First-principles data

α-P4S5 was studied in r²SCAN+D4, where its volumetric mass density equals 2.13 g/cc and its energy relative to competing phases equals 13 meV atom⁻¹. Experiment gives it a density of 2.15 g/cm³ (single crystal, from X-ray data, X-ray Weissenberg).
Within r2SCAN meta-GGA, hexagonal BaTl2 intermetallic (P6_3/mmc) is found to have a volumetric mass density of 8.73 g/cc, an energy relative to competing phases of -68 meV atom⁻¹, an energy of cohesion of 2.58 eV per atom and a density of states at the Fermi energy of 0.12 per eV per atom.
Within GGA-PBE, hexagonal TaB2 is found to have a volumetric mass density of 12.16 g/cc, an energy relative to competing phases of -30 meV atom⁻¹, an energy of cohesion of 7.53 eV per atom and a density of states at the Fermi energy of 0.33 per eV per atom. Experimentally, it has a density of 12.5 g/cm³ (given as specific gravity) and a cohesive energy of 502.9 kcal/mol (derived from the formation enthalpy).
Within r2SCAN meta-GGA, hexagonal nickel niobium nitride NiNb3N2 (P-6m2) is found to have a volumetric mass density of 8.23 g/cc, an energy relative to competing phases of 291 meV atom⁻¹, an energy of cohesion of 6.30 eV per atom and a density of states at the Fermi energy of 0.83 per eV per atom.
Within r²SCAN+U+rVV10, monoclinic beryllium manganese fluoride Be2MnF6 (C2/c) is found to have a volumetric mass density of 2.96 g/cc and an energy relative to competing phases of 67 meV atom⁻¹.
Within r²SCAN+U, CuTi2O5 (C2/c) is found to have a volumetric mass density of 4.68 g/cc and an energy relative to competing phases of 94 meV atom⁻¹.
Within r²SCAN+rVV10, orthorhombic cesium hafnium selenide CsHf2Se6 (Immm) is found to have a volumetric mass density of 6.79 g/cc, an energy relative to competing phases of 24 meV atom⁻¹, an energy of cohesion of 4.69 eV per atom and a density of states at the Fermi energy of 0.07 per eV per atom.
Within r²SCAN+rVV10, Nb2V2O7F5 (P1) is found to have a volumetric mass density of 3.81 g/cc, an energy relative to competing phases of 10 meV atom⁻¹ and an energy of cohesion of 5.96 eV per atom.
Within r2SCAN meta-GGA, orthorhombic lithium rhodium boride LiRhB (Fddd) is found to have a volumetric mass density of 5.61 g/cc, an energy of cohesion of 4.84 eV per atom and a density of states at the Fermi energy of 0.08 per eV per atom.
tetragonal calcium iron germanide CaFeGe (P4/nmm) was studied in r2SCAN meta-GGA, where its volumetric mass density equals 4.65 g/cc, its energy of cohesion equals 3.95 eV per atom and its density of states at the Fermi energy equals 0.017 per eV per atom.
Within r2SCAN meta-GGA, cubic KY3F10 is found to have a volumetric mass density of 4.29 g/cc, an energy relative to competing phases of -2 meV atom⁻¹ and an energy of cohesion of 5.87 eV per atom. Experimentally, it has a density of 4.28 g/cm³ (cubic, 300 K).
Within r2SCAN meta-GGA, orthorhombic barium palladium antimonide BaPd5Sb3 (Cmcm) (spin-unpolarized) is found to have a volumetric mass density of 8.79 g/cc, an energy of cohesion of 4.05 eV per atom and a density of states at the Fermi energy of 0.40 per eV per atom.
NbVO5 (Cm) was studied in r2SCAN meta-GGA, where its volumetric mass density equals 4.05 g/cc, its energy relative to competing phases equals 68 meV atom⁻¹ and its energy of cohesion equals 6.27 eV per atom.
tetragonal chromium titanium oxide CrTiO4 (I-4m2) was studied in r²SCAN+rVV10, where its volumetric mass density equals 4.17 g/cc, its energy of cohesion equals 6.06 eV per atom and its density of states at the Fermi energy equals 0.18 per eV per atom.
Within r2SCAN meta-GGA, Ba5CoMn3O11 (R3m) is found to have a volumetric mass density of 5.34 g/cc and an energy of cohesion of 5.20 eV per atom.
rhombohedral CdTi(BO3)2 (R-3c) was studied in r2SCAN meta-GGA, where its volumetric mass density equals 4.52 g/cc, its energy relative to competing phases equals 16 meV atom⁻¹ and its energy of cohesion equals 6.09 eV per atom.